First-principles data

Calculations on the recoil ejection of SiF from the surface of H-terminated Si(100)-(2×1) (initially one H per dimer atom) with 5.1 H atoms per nm² replaced by F (outward momentum normal to the surface imparted to the entire SiF moiety, attached via 3 Si–Si bonds with its Si lying 1.52 Å beneath the topmost atom, 1.18 nm² simulation cell, 0 K) with r²SCAN molecular dynamics (remark: this method missed its lab check on differences between elements' cohesive energies; the threshold for a recoil of one of its atoms alone could be quite different) yield an E$_{th}$ for recoil ejection of 8.27 eV and a recoil-threshold to frozen-atom-removal energy ratio of 1.31.

With CCSD(T)//ωB97X-D3(BJ), we obtain for the gas-phase dissociation GaH3(OH2) → GaH3 + H2O (remark: not checked against measurements) a bond strength (BDE, 0 K) of 0.46 eV.

With RPBE on r²SCAN+rVV10 geometries, we obtain for one Cr atom on free-standing monolayer h-BN with a 21.8° tilt boundary of pentagons and heptagons, with B-B bonds (remark: not checked against measurements; assumes that the spin changes freely) a permeation barrier through the sheet from the upper side, relative to the adsorption site where the atom lands of 2.46 eV and a bottom-to-top penetration barrier (E$_b$) from the as-landed adsorbed state of 2.16 eV.

Calculations on gaseous RhBr2 (name: rhodium dibromide) with CCSD(T)//ωB97X-D3(BJ) (remark: not checked against measurements; a ground state's spin is unsure) yield an adiabatic IE of 9.49 eV.